{"formula": "hydrogen-terminated silicon (110) with one Si-H bond per top-layer atom", "case": "etch step (*Si)(*SiH)2Si• + ClF3(g) → (*Si)(*SiH)2SiF + ClF2(g) (the dangling bond taking F from ClF3), 1.25 nm² surface cell", "xc": "HSE06-D3(BJ)//r2SCAN+rVV10", "remark": "its k-points omit Γ, so the gap may be too wide", "calculated E_gap (thin slab, incl. surface states, before reaction) [eV]": 1.57, "energy of the highest occupied state of the initial slab, referenced to vacuum [eV]": -5.28, "E_LUMO (slab, before reaction, vs. vacuum) [eV]": -3.71}
{"formula": "a-SiO2 slab with a surface OH concentration of 4.1 per nm²", "case": "reaction O-H* + O-InCl2* → (O)2InCl* + HCl (later ligand exchange; following O-H* + InCl3 → O-InCl2* + HCl; the grafted In is bonded to one O and one OH of the surface), 1.45 nm² supercell", "xc": "r2SCAN+rVV10", "remark": "one patch of a glass that a learned potential made; the saddle may be that of another motion", "calculated energy gap of the thin slab including surface states at the reaction's saddle point [eV]": 4.96}
{"formula": "β-Si3N4(0001) with 6.0 NH2 and 6.0 NH per nm²", "case": "reaction B-N-H* + SiH2Cl2 → B-N-SiH2Cl* + HCl (next cycle's ligand exchange; following N-H* + BCl3 → N-BCl2* + HCl and then N-BCl2* + NH3 → N-BCl(NH2)* + HCl and then N-BCl(NH2)* + NH3 → N-B(NH2)2* + HCl; the grafted B is bonded to one NH of the surface), 1.50 nm² cell", "xc": "r2SCAN+rVV10", "calculated energy gap of the unreacted thin slab including surface states [eV]": 3.73, "calculated E_LUMO − E_HOMO of the thin slab after the step (surface states counted, any volatile product removed) [eV]": 4.03}
{"formula": "Si0.5Ge0.5(100)-(2×1), with one H on each dimer atom", "case": "etch step (*Ge)(*GeH)(*Si)SiH → the surface without it + SiH2(g) (SiH2 leaving, with its neighbour's H), at the Si that starts bonded to H at 1.49, Si at 2.36, Ge at 2.40 and Ge at 2.45 Å, whose 2.40 Å bond breaks, whose 2.36 Å bond breaks, whose 2.45 Å bond breaks, 1.22 nm² cell", "xc": "r2SCAN+rVV10", "remark": "its k-points omit Γ, so the gap may be too wide; one random arrangement of the alloy; the saddle covers only part of the step", "calculated E_gap (thin slab, incl. surface states, TS) [eV]": 1.68}